1. monoclinic H4CrO2Cl2 [C2/m, no. 12], magnetic moments in a 120° spiral: GGA-PBEsol average nearest-neighbour interatomic distance 1.349 Å
2. VPt2Al4 [R-3m], +3% uniaxial strain along [1-100], other dimensions held: GGA-PBEsol (remark: not the ground state) average nearest-neighbour interatomic distance 2.558 Å, d_min(Pt–first shell) 2.537 Å, maximum distance from Pt to its first-shell neighbors 3.029 Å
3. SnIn4Se7 [P-3m1]: rev-vdW-DF2 average nearest-neighbour interatomic distance 2.778 Å, a 4.037 Å, mean distance d_avg of the 6 nearest atoms from the In site 2.833 Å
4. TiAg5 [Cmmm], on the lattice of MnAg5: r2SCAN meta-GGA average nearest-neighbour interatomic distance 2.884 Å, mean distance d_avg of the 12 nearest atoms from the Ti site 2.887 Å
5. orthorhombic Cd2PtO4 [Cmmm, no. 65], constrained to the Ca2PtO4 lattice: GGA-PBEsol average nearest-neighbour interatomic distance 2.119 Å, mean distance d_avg of the 6 nearest atoms from the Cd site 2.346 Å
6. trigonal BiFe2F9 [P321, no. 150], constrained to the BiCo2F9 lattice: r2SCAN meta-GGA average nearest-neighbour interatomic distance 1.959 Å, mean distance d_avg of the 6 nearest atoms from the Fe site 1.933 Å
7. Ba3Mg3In2Ga [P-62m], +3% biaxial strain in the (11-20) plane, other dimensions held: r2SCAN meta-GGA average nearest-neighbour interatomic distance 3.300 Å, d_min(Ba–first shell) 3.463 Å, maximum distance from Ba to its first-shell neighbors 4.377 Å
8. monoclinic SnPb7Se4Te4 [Pm, no. 6], (010)-plane biaxial strain: -2.4%, cell clamped out of plane: r2SCAN+rVV10 average nearest-neighbour interatomic distance 3.047 Å, d_min(Sn–first shell) 2.984 Å, maximum distance from Sn to its first-shell neighbors 3.178 Å
9. monoclinic Ni4Co2AuIn3 [Pm, no. 6], (001)-plane biaxial strain: +1.5%, cell clamped out of plane: GGA-PBEsol average nearest-neighbour interatomic distance 2.470 Å, d_min(Co–first shell) 2.341 Å, maximum distance from Co to its first-shell neighbors 3.092 Å
10. orthorhombic TaV3Ni4 [Pmm2, no. 25], constrained to the TaV3Pd4 lattice: r2SCAN meta-GGA average nearest-neighbour interatomic distance 2.556 Å, mean distance d_avg of the 14 nearest atoms from the Ni site 2.848 Å
11. tetragonal NdAuIn3 [I4mm, no. 107], constrained to the NdCuIn3 lattice: GGA-PBEsol average nearest-neighbour interatomic distance 2.758 Å, mean distance d_avg of the 5 nearest atoms from the Au site 2.648 Å
12. tetragonal Y4Hf3 [I4/mmm, no. 139], (001)-plane biaxial strain: +3%, cell clamped out of plane: r2SCAN meta-GGA average nearest-neighbour interatomic distance 3.302 Å, d_min(Hf–first shell) 3.117 Å, maximum distance from Hf to its first-shell neighbors 3.503 Å